Formula  Symmetry  Case  Theory  Remark  Result
O(2×1)/Mo(110) with threefold-hollow adsorption at θ_O = 0.5  -  C atom (in C8H21N2Si; bonded to 2 H, N and C; one of 4 alike) of reacted SiH2(NEt2)2 (split into C8H21N2Si (on O) and H (on Mo)), coverage 0.55 per nm²  RPBE ΔSCF on r²SCAN+rVV10 geometries  not checked against measurements; other products may be lower  core-level C 1s binding-energy shift (relative to C bonded to 2 H, N and C in gaseous SiH2(NEt2)2, after adding the adsorbate-free surface's work function) -0.53 eV
a-In–Ga–Zn–O with cation ratio In:Ga:Zn = 3:2:1  -  O atom (of a hydroxyl; neighbours Ga at 2.05 Å (which has 6 O), In at 2.26 Å (5 O), In at 2.54 Å (5 O); H at 0.984 Å; 0.98 Å from the defect) at interstitial H (charge +1; as a hydroxyl; nearest metals Ga at 2.4 Å, In at 2.6 Å, Zn at 2.6 Å, Ga at 2.8 Å and In at 3.1 Å), 1 eV broadening, energy scale calibrated to ZnO's measured peak  r²SCAN with half a core hole  such values missed their lab check; a learned potential made the glass  onset of the O K-edge absorption (where the cross-section reaches 0.25 Mb) 532.86 eV; centroid of the O K-edge absorption (over 528 to 548 eV) 539.72 eV; peak energy of the O K-edge absorption (the only peak) 541.0 eV
OsAl  Pm-3m  dissolved Au, rich limits set by the pure elements or spontaneous vacancies, ignoring other compounds  DFT (r2SCAN)  this method missed its lab check; this route is in doubt  equilibrium activation energy of diffusion by Os vacancies, from its most stable site (Os-rich) 4.34 eV; equilibrium activation energy of diffusion by Al vacancies, from its most stable site (Os-rich) 8.30 eV; equilibrium activation energy of diffusion by Os vacancies, from its most stable site (Al-rich) 3.45 eV; equilibrium activation energy of diffusion by Al vacancies, from its most stable site (Al-rich) 10.96 eV
polar Pca2_1 Hf0.5Zr0.5O2(001) slab between the (110) faces of two tungsten electrodes shorted together  -  8 cation planes thick, ordered alloy, bcc W strained to fit the film, abrupt single-domain model, polarization counted from cubic fluorite, with Mg in place of all the outermost cations and 1 O removed for each outermost cation at its top interface  PBEsol with a finer k-mesh on r²SCAN+rVV10 geometries  not checked against measurements  energy difference between the polarities (polarized up minus down) -0.26 J/m²
SiCl2I2_ads → SiClI2_ads + Cl_ads on silicon-terminated Mo5Si3(110)  -  -  r²SCAN+rVV10//rev-vdW-DF2  the same calculation in rev-vdW-DF2 missed its lab check; DFT didn't follow the whole path  activation barrier from the adsorbed reactant 0.08 eV; energy of the transition state relative to the gas-phase reactant -0.67 eV
Br-segregated Mo(001)/TiN(001) coincidence interface  -  most stable site, one solute atom per 0.79 nm², matched at 8:9 surface cells, rotated by 45°, TiN strained by -0.7% and -0.7%  DFT (r2SCAN)  an idealized interface, with no sites tried inside the TiN  shortest Br-Ti distance from the solute 2.60 Å; shortest Br-Mo distance from the solute 2.82 Å; shortest Br-N distance from the solute 3.13 Å; Bader charge of the Br solute -0.71 e; Voronoi volume of the Br solute 17.6 Å³
antimonselite (antimony triselenide)  -  interstitial phosphorus atom  r²SCAN+rVV10  this charge state isn't settled  Bader charge of the P atom (defect charge -3) -0.43 e
bare Co(0001)  -  ordered monolayer of the alcohol C18H38O (R-OH → RO* + ½ H2, R = octadecyl), 4.76 molecules per nm², 1 per cell  rev-vdW-DF2  this kind of calculation missed its lab check  monolayer thickness (from the uncoated surface's top atom to the molecules', not counting H) 20.2 Å
Al/Ru-terminated RuAl(110) with adsorbed CH3NCH2  -  -  optB88-vdW//rev-vdW-DF2  the same calculation in rev-vdW-DF2 missed its lab check  adsorption energy (negative if bound) -1.80 eV; formation energy (against CH4(g), NH3(g) and H2(g)) 1.25 eV
reaction Ni(acac)2* → Ni(acac)* + acac* on Al/Ni-terminated NiAl(110) precovered with 11.0 H per nm²  -  1.64 nm² cell, acac: acetylacetonate  harmonic transition-state theory on rev-vdW-DF2  this method missed its lab check on clean surfaces' barriers; the saddle has no imaginary mode on a rigid slab; DFT didn't follow the whole path; the saddle is mainly another motion than the bond's breaking; may be too fast, as any rise to the separated fragments isn't counted  log10 of the forward rate constant in s⁻¹ (200 °C) 9.7; log10 of the forward rate constant in s⁻¹ (300 °C) 10.3; log10 of the forward rate constant in s⁻¹ (400 °C) 10.7; log10 of the reaction probability per collision from the gas (300 °C, if the layer doesn't block it) 0.0
interstitial H near the interface of amorphous HfO2 on monolayer WSe2  -  5.3 Å into the amorphous HfO2 from interface 1, bonded to 1 O at charge +1, bonded to 3 Hf at charge -1  HSE06+D3(BJ)  one site in one model; one charge is only metastable; this method missed its lab check  transition level above valence band of monolayer WSe2 (0/-1) -0.25 eV; transition level below conduction band of monolayer WSe2 (0/-1) 2.00 eV; transition level above valence band of amorphous HfO2 (0/-1) 2.09 eV; transition level below conduction band of amorphous HfO2 (0/-1) 3.46 eV
WS2 in monolayer form  -  etch step O3(g) → O (on 1 S) + O2 (near the surface, with no covalent bond to it) (O3 breaking its O-O bond), 1.39 nm² cell  r²SCAN+rVV10  not checked against measurements; a spin crossing wasn't calculated  activation barrier (from the adsorbed state) 0.68 eV; transition-state energy (relative to the separated reactants) 0.41 eV; overall barrier (largest rise from any state to a later one) 0.68 eV
indium zinc oxide (amorphous, 5 In per 1 Zn)  -  O atom (of a hydroxyl; neighbours In at 2.26 Å (which has 6 O), In at 2.38 Å (6 O), In at 2.46 Å (6 O); H at 0.970 Å; 0.97 Å from the defect) at interstitial H (charge -1; as a hydroxyl; nearest metals In at 2.5 Å, In at 2.5 Å, In at 2.6 Å, In at 2.9 Å and In at 2.9 Å)  LAK on r²SCAN geometries  such values missed their lab check; a learned potential made the glass; the structure isn't a minimum in HSE06; it may ionize in a larger cell; metals trap two of the electrons, and in HSE06 such forms are almost never as stable as charge +1; includes a lasting rearrangement of the glass  quadrupole coupling C_Q of ¹⁷O -5.72 MHz; field-gradient asymmetry η 0.29
MgO(111) hydroxylated to 13.1 bridging OH per nm²  -  band of the skeletal bend at N bonded to two C and Hf (mixed with the antisymmetric Hf-N stretch of N bonded to two C and Hf; rock of CH3 bonded to N; one mode per cell) at the reacting site after the step O-H* + Hf(NMe2)4 → O-Hf(NMe2)3* + HNMe2, 0.9 nm² cell  DFT-PBEsol  such values missed their lab check in r2SCAN+rVV10; the product may have lower forms  harmonic wavenumber 490 cm-1
2H-tungsten diselenide  P63/mmc  selenium-site vacancy, net spin 0 μB at charge 0 and 1 μB at charge -1  DFT (r2SCAN)  such values missed their lab check  emission width at 0 K (hole capture at charge -1) 0.09 eV
zinc-blende GaP  F-43m  Cl on P's site, net spin 0 μB at charge +2 and 1 μB at charge +1  hybrid DFT (HSE06)  one charge is never the lowest (negative U); such values missed their lab check  emission width at 0 K (electron capture at charge +2) 0.10 eV; emission width at 0 K (hole capture at charge +1) 0.11 eV
alpha-Al2O3  R-3c  Hf on Al's site next to a vacancy of O, charge -1, spin 1, about C1 symmetry, nucleus: Al with 5 O at 1.88 to 2.02 Å, 3.02 Å from the atom with the most spin  hybrid DFT (HSE06)  the ground state is unsure  quadrupole coupling eQVzz/h of ²⁷Al -5.57 MHz; field-gradient asymmetry η 0.54; net spin on the atom (in its Voronoi cell) 0.095 electrons; net s spin on the atom (in its PAW sphere) 0.014 electrons; net p spin on the atom (in its PAW sphere) 0.013 electrons; net d spin on the atom (in its PAW sphere) 0.006 electrons
RuTi  Pm-3m  vacancy-mediated migration of chromium, on Ti's site, paired with a vacancy of Ti  DFT (r2SCAN)  not checked against measurements  solute-vacancy binding energy (positive if they attract) 0.07 eV
monoclinic hafnia  -  hafnium-site barium complexed with an interstitial copper atom, in its lowest form at each charge  hybrid DFT (HSE06)  not checked against measurements  transition level above valence band (-1/-3) 5.16 eV; pressure coefficient of the transition level's height above the valence band (-1/-3) 24 meV/GPa; pressure coefficient of the transition level's depth below the conduction band (-1/-3) -23 meV/GPa
the reaction RuF5* + Zn* → RuF4* + ZnF* on Ru(0001) precovered with 15.7 Zn per nm²  -  1.02 nm² cell  r²SCAN+rVV10//rev-vdW-DF2  the same calculation in rev-vdW-DF2 missed its lab check on clean surfaces' barriers; an adsorbed state may be short-lived; it may split as it lands; the barrier may be too low, as DFT didn't follow the whole path; no saddle, as the path falls straight to the products; the top lies below the separated reactants or products  energy of the proposed path's top above the separately adsorbed reactants -0.16 eV
HCO on F-precovered Rh(111) (9.9 F/nm²)  -  1.01 nm² cell  r²SCAN+rVV10//rev-vdW-DF2  the same calculation in rev-vdW-DF2 missed its lab check on clean surfaces; the slab's lower magnetic state isn't used  formation energy (against CH4(g), H2O(g) and H2(g)) 1.53 eV
a-In–Ga–Zn–O with cation ratio In:Ga:Zn = 4:1:1  -  H atom (of a hydroxyl; nearest O at 0.991 and 1.77 Å; its O has Ga at 2.05 Å (which has 6 O), In at 2.26 Å (5 O), In at 2.34 Å (6 O)) at interstitial H (charge +1; as a hydroxyl; nearest metals Ga at 2.7 Å, In at 2.7 Å, In at 2.8 Å, In at 2.9 Å and In at 3.0 Å)  HSE06 on r²SCAN geometries  such values missed their lab check, which had only other elements; a learned potential made the glass; includes a lasting rearrangement of the glass  quadrupole coupling C_Q of ²H 0.219 MHz; field-gradient asymmetry η 0.05
amorphous Ga-Zn oxide (Ga:Zn = 2:1)  -  O atom (bonded to 2 Ga and 1 Zn at 1.79 to 1.96 Å), defect-free, quenched sample 4  r²SCAN with semicore states  such values missed their lab check; a learned potential made the glass  quadrupole coupling C_Q of ¹⁷O 5.46 MHz
gallium zinc oxide (amorphous, 1 Ga per 5 Zn)  -  O atom (bonded to 4 Zn at 1.95 to 2.09 Å), defect-free, quenched sample 3  r²SCAN with semicore states  such values missed their lab check; a learned potential made the glass  quadrupole coupling C_Q of ¹⁷O 3.01 MHz